Within r2SCAN molecular dynamics, the recoil ejection of Al(OH) from the surface of hydroxylated α-Al2O3(1-102), with 4.1 terminal OH and 4.1 bridging OH per nm² (kick along the outward normal to the group Al(OH) as a whole, which has 5 Al-O bonds to the surface and whose Al lies 2.26 Å below the highest atom, 1.22 nm² cell at 0 K, one trajectory after a recoil of 20.88 eV) is found to have a kinetic energy of the Al(OH) along the normal (at 53.32 fs) of 4.25 eV, a kinetic energy of the Al(OH) along the normal (at 65.32 fs) of 3.34 eV, a kinetic energy of the Al(OH) along the normal (at 80.32 fs) of 2.63 eV and a kinetic energy of the Al(OH) along the normal (at 95.32 fs) of 2.35 eV.